Computed values

Task: estimate the PBEsol (partly with r²SCAN force constants) + T-matrix and Boltzmann transport result for a Ce substitutional on Al in wurtzite aluminium nitride (space group P6_3mc, hexagonal) (charge 0, 1 unpaired e⁻, defect conc. 1E20/cm³) (remark: the same calculation in r2SCAN missed its lab check; leaves out scattering by the defect's spin or reorientation; sensitive to a small gap between the defect's levels).
Answer: average defect scattering rate of 2 THz phonons from the force-constant difference alone 1.2 ns⁻¹, average defect scattering rate of 3 THz phonons from the force-constant difference alone 8.3 ns⁻¹, average defect scattering rate of 4 THz phonons from the force-constant difference alone 50 ns⁻¹, average defect scattering rate of 6 THz phonons from the force-constant difference alone 170 ns⁻¹, average defect scattering rate of 8 THz phonons from the force-constant difference alone 98 ns⁻¹ and average defect scattering rate of 12 THz phonons from the force-constant difference alone 36 ns⁻¹

Task: estimate the HSE06 (partly with r²SCAN force constants) + T-matrix and Boltzmann transport result for Ba on Ga's site in beta-Ga2O3 (space group C2/m) (tetrahedral Ga site, charge -1, no free-carrier scattering, 1e20 defects/cm³) (remark: the same calculation in r2SCAN missed its lab check on dopants that give free carriers; the defect's scattering is probably a little low).
Answer: average defect scattering rate of 1.5 THz phonons from the force-constant difference alone 31 ns⁻¹, average defect scattering rate of 2 THz phonons from the force-constant difference alone 250 ns⁻¹, average defect scattering rate of 3 THz phonons from the force-constant difference alone 180 ns⁻¹, average defect scattering rate of 4 THz phonons from the force-constant difference alone 170 ns⁻¹ and average defect scattering rate of 6 THz phonons from the force-constant difference alone 120 ns⁻¹

Task: estimate the PBEsol (partly with r²SCAN force constants) + T-matrix and Boltzmann transport result for Au on Ga's site in wurtzite GaN (space group P63mc) (charge -2, no free-carrier scattering, 1e20 defects/cm³) (remark: the same calculation in r2SCAN missed its lab check on dopants that give free carriers; the defect's scattering is probably a little low; from a small supercell, whose images affect the defect strongly; rough, as an atom is too loosely held to be harmonic).
Answer: average defect scattering rate of 1 THz phonons from the force-constant difference alone 0.23 ns⁻¹, average defect scattering rate of 1.5 THz phonons from the force-constant difference alone 3.6 ns⁻¹, average defect scattering rate of 2 THz phonons from the force-constant difference alone 24 ns⁻¹, average defect scattering rate of 3 THz phonons from the force-constant difference alone 75 ns⁻¹, average defect scattering rate of 4 THz phonons from the force-constant difference alone 98 ns⁻¹ and average defect scattering rate of 6 THz phonons from the force-constant difference alone 82 ns⁻¹

Task: estimate the PBEsol (partly with r²SCAN force constants) + T-matrix and Boltzmann transport result for interstitial Fe in C (space group Fd-3m) (charge +2, no free-carrier scattering, 1e20 defects/cm³) (remark: the same calculation in r2SCAN missed its lab check on dopants that give free carriers; from a small supercell, whose images affect the defect strongly).
Answer: average defect scattering rate of 4 THz phonons from the force-constant difference alone 6.4 ns⁻¹, average defect scattering rate of 6 THz phonons from the force-constant difference alone 75 ns⁻¹, average defect scattering rate of 8 THz phonons from the force-constant difference alone 500 ns⁻¹, average defect scattering rate of 12 THz phonons from the force-constant difference alone 180 ns⁻¹, average defect scattering rate of 16 THz phonons from the force-constant difference alone 220 ns⁻¹ and average defect scattering rate of 24 THz phonons from the force-constant difference alone 190 ns⁻¹

Task: estimate the r²SCAN + T-matrix and Boltzmann transport result for a Mn interstitial in 3C-carborundum (space group F-43m, cubic) (defects of charge +1 at 1 × 10²⁰ cm⁻³, no scattering by free electrons or holes) (remark: this method missed its lab check on dopants that give free carriers; the defect's scattering is probably a little low).
Answer: average defect scattering rate of 2 THz phonons from the force-constant difference alone 0.041 ns⁻¹, average defect scattering rate of 3 THz phonons from the force-constant difference alone 0.24 ns⁻¹, average defect scattering rate of 4 THz phonons from the force-constant difference alone 0.91 ns⁻¹, average defect scattering rate of 6 THz phonons from the force-constant difference alone 6.7 ns⁻¹, average defect scattering rate of 8 THz phonons from the force-constant difference alone 76 ns⁻¹ and average defect scattering rate of 12 THz phonons from the force-constant difference alone 120 ns⁻¹

Q: What does r²SCAN + T-matrix and Boltzmann transport give for a Cr substitutional on Zn in wurtzite zinc monoxide (1 × 10^20 defects per cm^3, each with charge +1 and 3 unpaired electrons, no phonon scattering by free carriers) (remark: this method missed its lab check on dopants that give free carriers; the defect's scattering is probably a little low; leaves out scattering by the defect's spin or reorientation)?
A: The average defect scattering rate of 1.5 THz phonons from the force-constant difference alone is 10 ns⁻¹, the average defect scattering rate of 2 THz phonons from the force-constant difference alone is 38 ns⁻¹, the average defect scattering rate of 3 THz phonons from the force-constant difference alone is 28 ns⁻¹ and the average defect scattering rate of 4 THz phonons from the force-constant difference alone is 19 ns⁻¹.

Q: What does HSE06 (partly with r²SCAN force constants) + T-matrix and Boltzmann transport give for a Ni interstitial in c-diindium trioxide (defects of charge +4 at 1 × 10²⁰ cm⁻³, no scattering by free electrons or holes) (remark: the same calculation in r2SCAN missed its lab check on dopants that give free carriers; the defect's scattering is probably a little low)?
A: The average defect scattering rate of 0.5 THz phonons from the force-constant difference alone is 0.50 ns⁻¹, the average defect scattering rate of 1 THz phonons from the force-constant difference alone is 8.0 ns⁻¹, the average defect scattering rate of 1.5 THz phonons from the force-constant difference alone is 42 ns⁻¹, the average defect scattering rate of 2 THz phonons from the force-constant difference alone is 160 ns⁻¹, the average defect scattering rate of 3 THz phonons from the force-constant difference alone is 190 ns⁻¹ and the average defect scattering rate of 4 THz phonons from the force-constant difference alone is 200 ns⁻¹.

Q: What does PBEsol (partly with r²SCAN force constants) + T-matrix and Boltzmann transport give for a Ge substitutional on As in zincblende aluminium arsenide (space group F-43m, cubic) (1 × 10^20 defects per cm^3, each with charge +1 and 2 unpaired electrons, no phonon scattering by free carriers) (remark: the same calculation in r2SCAN missed its lab check on dopants that give free carriers; the defect's scattering is probably a little low; leaves out scattering by the defect's spin or reorientation; rough, as its electronic state depends on the k-points; sensitive to a small gap between the defect's levels)?
A: The average defect scattering rate of 0.5 THz phonons from the force-constant difference alone is 0.074 ns⁻¹, the average defect scattering rate of 1 THz phonons from the force-constant difference alone is 1.5 ns⁻¹, the average defect scattering rate of 1.5 THz phonons from the force-constant difference alone is 11 ns⁻¹, the average defect scattering rate of 2 THz phonons from the force-constant difference alone is 67 ns⁻¹, the average defect scattering rate of 3 THz phonons from the force-constant difference alone is 74 ns⁻¹ and the average defect scattering rate of 4 THz phonons from the force-constant difference alone is 71 ns⁻¹.

Task: estimate the HSE06 (partly with r²SCAN force constants) + T-matrix and Boltzmann transport result for a Ce substitutional on Ga in rhombohedral IGZO (space group R3m, rhombohedral) (ordered host, 1×10²⁰ defects per cm³ in charge state +1, excluding free-carrier scattering) (remark: the same calculation in r2SCAN missed its lab check on dopants that give free carriers; the defect's scattering is probably a little low; the real, disordered material conducts heat much less well).
Answer: average defect scattering rate of 0.5 THz phonons from the force-constant difference alone 0.010 ns⁻¹, average defect scattering rate of 1 THz phonons from the force-constant difference alone 0.16 ns⁻¹, average defect scattering rate of 1.5 THz phonons from the force-constant difference alone 0.95 ns⁻¹, average defect scattering rate of 2 THz phonons from the force-constant difference alone 6.4 ns⁻¹, average defect scattering rate of 3 THz phonons from the force-constant difference alone 56 ns⁻¹ and average defect scattering rate of 4 THz phonons from the force-constant difference alone 49 ns⁻¹

Task: estimate the HSE06 (partly with r²SCAN force constants) + T-matrix and Boltzmann transport result for Mn at a substitutional site in elemental silicon-I (1 × 10^20 defects per cm^3, each with charge +1 and 2 unpaired electrons, no phonon scattering by free carriers) (remark: the same calculation in r2SCAN missed its lab check on dopants that give free carriers; leaves out scattering by the defect's spin or reorientation; from a small supercell, whose images affect the defect strongly).
Answer: average defect scattering rate of 1 THz phonons from the force-constant difference alone 0.25 ns⁻¹, average defect scattering rate of 1.5 THz phonons from the force-constant difference alone 1.5 ns⁻¹, average defect scattering rate of 2 THz phonons from the force-constant difference alone 6.1 ns⁻¹, average defect scattering rate of 3 THz phonons from the force-constant difference alone 250 ns⁻¹, average defect scattering rate of 4 THz phonons from the force-constant difference alone 130 ns⁻¹ and average defect scattering rate of 6 THz phonons from the force-constant difference alone 110 ns⁻¹

Q: What does PBEsol (partly with r²SCAN force constants) + T-matrix and Boltzmann transport give for a La substitutional on In in zincblende indium monoarsenide (neutral, defect concentration 1 × 10²⁰ cm⁻³) (remark: the same calculation in r2SCAN missed its lab check; from a small supercell, whose images affect the defect strongly; the host's gap nearly or wholly closes in this functional)?
A: The average defect scattering rate of 0.5 THz phonons from the force-constant difference alone is 2.0 ns⁻¹, the average defect scattering rate of 1 THz phonons from the force-constant difference alone is 110 ns⁻¹, the average defect scattering rate of 1.5 THz phonons from the force-constant difference alone is 60 ns⁻¹ and the average defect scattering rate of 2 THz phonons from the force-constant difference alone is 42 ns⁻¹.

Task: estimate the PBEsol (partly with r²SCAN force constants) + T-matrix and Boltzmann transport result for a C interstitial in zincblende gallium monoarsenide (space group F-43m, cubic) (charge q = 0, 2S = 2, n_def = 1×10²⁰ cm⁻³) (remark: the same calculation in r2SCAN missed its lab check; leaves out scattering by the defect's spin or reorientation; from a small supercell, whose images affect the defect strongly).
Answer: average defect scattering rate of 0.5 THz phonons from the force-constant difference alone 0.070 ns⁻¹, average defect scattering rate of 1 THz phonons from the force-constant difference alone 1.9 ns⁻¹, average defect scattering rate of 1.5 THz phonons from the force-constant difference alone 68 ns⁻¹, average defect scattering rate of 2 THz phonons from the force-constant difference alone 52 ns⁻¹, average defect scattering rate of 3 THz phonons from the force-constant difference alone 53 ns⁻¹ and average defect scattering rate of 4 THz phonons from the force-constant difference alone 6.9 ns⁻¹

Task: estimate the HSE06 (partly with r²SCAN force constants) + T-matrix and Boltzmann transport result for a Cu substitutional on B in zincblende boron monophosphide (space group F-43m, cubic) (defects of charge -2 at 1 × 10²⁰ cm⁻³, no scattering by free electrons or holes) (remark: the same calculation in r2SCAN missed its lab check on dopants that give free carriers; from a small supercell, whose images affect the defect strongly).
Answer: average defect scattering rate of 1.5 THz phonons from the force-constant difference alone 0.046 ns⁻¹, average defect scattering rate of 2 THz phonons from the force-constant difference alone 0.15 ns⁻¹, average defect scattering rate of 3 THz phonons from the force-constant difference alone 0.78 ns⁻¹, average defect scattering rate of 4 THz phonons from the force-constant difference alone 2.9 ns⁻¹, average defect scattering rate of 6 THz phonons from the force-constant difference alone 51 ns⁻¹ and average defect scattering rate of 8 THz phonons from the force-constant difference alone 130 ns⁻¹

Q: What does r²SCAN + T-matrix and Boltzmann transport give for a Cr substitutional on Mg in cubic magnesium monoxide (space group Fm-3m, cubic) (charge q = 0, 2S = 4, n_def = 1×10²⁰ cm⁻³) (remark: this method missed its lab check; leaves out scattering by the defect's spin or reorientation)?
A: The average defect scattering rate of 2 THz phonons from the force-constant difference alone is 720 ns⁻¹, the average defect scattering rate of 3 THz phonons from the force-constant difference alone is 170 ns⁻¹, the average defect scattering rate of 4 THz phonons from the force-constant difference alone is 100 ns⁻¹, the average defect scattering rate of 6 THz phonons from the force-constant difference alone is 54 ns⁻¹, the average defect scattering rate of 8 THz phonons from the force-constant difference alone is 32 ns⁻¹ and the average defect scattering rate of 12 THz phonons from the force-constant difference alone is 72 ns⁻¹.